Simulation summary

PBEsol on r²SCAN geometries gives dissolved Ga in W (Pm-3n) (remark: the same calculation in r2SCAN missed its lab check on differences between solutes) an equilibrium activation energy of diffusion by vacancies, from its most stable site of 6.35 eV.